CaMg3CuSe5 (space group Imm2) was studied in HSE06 (remark: doubtful: it includes the strain energy of another functional's geometry), where its Mg4CuSe5–Ca4CuSe5 mixing energy (Immm endmembers as reference) equals 20.43 meV/atom.
Within r2SCAN, a neutral Vac_Rh center in MnRh2TeO8 (space group P2/m) (supercell size: 24 atoms) (remark: doubtful) is found to have an average outward displacement of the defect's nearest neighbors of 0.042 angstrom and a maximum atomic displacement in the host lattice of 0.117 angstrom.
Within r2SCAN, an As_Te center (site 1 of 2) in Cd3Hg3S4Te2 (space group P3m1) (substituted fraction x = 1/6) is found to have a unit-cell edge length a of 4.291 angstrom, a cell length c of 21.29 angstrom, an average nearest-neighbor distance at the 4-coordinate dopant site of 2.567 angstrom and an atomic volume change ΔΩ/Ω_0 of -1.478 %.
A (001) surface slab of RhPt3In (film thickness ca. 8 Å, Miller indices {110} in the underlying tetragonal lattice, Cd substitution at the outermost In positions) was studied in PBEsol, where its mean distance to the closest neighbouring atom equals 2.722 angstrom, its vertical height h between the lowest and highest atoms equals 6.394 angstrom and its shortest interatomic distance between a substituted site and the remainder of the film equals 2.877 angstrom.